[r²SCAN] Li₅Cu₃Hf₂Ti₂O₁₂ in C2: modulus of elasticity in shear = 48 GPa, Young's modulus of elasticity = 122 GPa
[r²SCAN+rVV10] CdZnTe2 in P-4m2: modulus of elasticity in shear = 18 GPa, Young's modulus of elasticity = 48 GPa
[r²SCAN] YTiRuO6 in P21/m: modulus of elasticity in shear = 62 GPa, Young's modulus of elasticity = 161 GPa
[r²SCAN+rVV10] rubidium sodium tin antimonide (RbNaSn₂Sb₂) in P3m1: modulus of elasticity in shear = 16 GPa, Young's modulus of elasticity = 39 GPa
[r²SCAN] YCF in C2/m: modulus of elasticity in shear = 37 GPa, Young's modulus of elasticity = 96 GPa
[r²SCAN+U] MnPtO4 in P21212: modulus of elasticity in shear = 117 GPa, Young's modulus of elasticity = 299 GPa
[r²SCAN+rVV10] Ga₂Ge₂S₇ in Imm2: modulus of elasticity in shear = 22 GPa, Young's modulus of elasticity = 55 GPa
[r²SCAN] Mo₂O₃F in P2₁: modulus of elasticity in shear = 88 GPa, Young's modulus of elasticity = 231 GPa
[r²SCAN] Ni5Al6O14 in P-1: modulus of elasticity in shear = 116 GPa, Young's modulus of elasticity = 294 GPa
[r²SCAN] CaZnAlGe2 in P3m1: modulus of elasticity in shear = 29 GPa, Young's modulus of elasticity = 74 GPa
[r²SCAN] Ba2Be2TiO6 in R-3m: modulus of elasticity in shear = 39.1 GPa, Young's modulus of elasticity = 106 GPa
[r²SCAN] barium rhenium osmium boride (BaReOsB₂) in I4̄m2: modulus of elasticity in shear = 41 GPa, Young's modulus of elasticity = 109 GPa
[r²SCAN] barium tantalum niobium oxide (Ba₂Ta₆Nb₉O₃₂) in R3̄: modulus of elasticity in shear = 74 GPa, Young's modulus of elasticity = 190 GPa
[r²SCAN] gallium vanadium oxide (Ga₃VO₇) in R3m: modulus of elasticity in shear = 58 GPa, Young's modulus of elasticity = 155 GPa
[r²SCAN] Y₂CF₂ in P3̄m1: modulus of elasticity in shear = 75 GPa, Young's modulus of elasticity = 187 GPa
[GGA-PBEsol] lithium indium germanide (Li₂In₃Ge₃) in I4̄m2: modulus of elasticity in shear = 26 GPa, Young's modulus of elasticity = 65 GPa
[r²SCAN+rVV10] Mg₂Sb₃(BF₄)₄F₉ in P3: modulus of elasticity in shear = 12 GPa, Young's modulus of elasticity = 31 GPa
[r²SCAN] CsDySb₂Te₅ in Pnma: modulus of elasticity in shear = 13 GPa, Young's modulus of elasticity = 32 GPa
[r²SCAN] magnesium aluminum tantalum oxide (MgAl₂Ta₂O₉) in Cc: modulus of elasticity in shear = 101 GPa, Young's modulus of elasticity = 256 GPa
[r²SCAN] CaNiO2 in R-3m: modulus of elasticity in shear = 88 GPa, Young's modulus of elasticity = 222 GPa
[r²SCAN+rVV10] rubidium erbium gallium fluoride (Rb₂ErGaF₆) in Fm3̄m: modulus of elasticity in shear = 10 GPa, Young's modulus of elasticity = 28 GPa
[GGA-PBEsol] TbCoGeH2 in P63/mmc: modulus of elasticity in shear = 58 GPa, Young's modulus of elasticity = 149 GPa
[r²SCAN] Mn₂GaGe₂N₅ in C222: modulus of elasticity in shear = 85 GPa, Young's modulus of elasticity = 220 GPa
[r²SCAN] lithium titanium oxide (Li₂TiO₂) in P3m1: modulus of elasticity in shear = 30 GPa, Young's modulus of elasticity = 78 GPa